Calculated properties

Q: What does GGA-PBEsol give for Sn5S2Se2Te [R3m]?
A: The volume is 26.1 Å^3/atom.

Task: estimate the optPBE-vdW result for ordered Ta0.75Nb0.25SbO [No. 1].
Answer: volume 18.4 Å^3/atom

Task: estimate the SevenNet-0 (machine-learned potential) result for CaSnS2 [No. 123] (+3% (001) biaxial strain).
Answer: volume 25.4 Å^3/atom

Q: What does HSE06 hybrid DFT give for Pt2CuLi [No. 47]?
A: The volume is 13.6 Å^3/atom.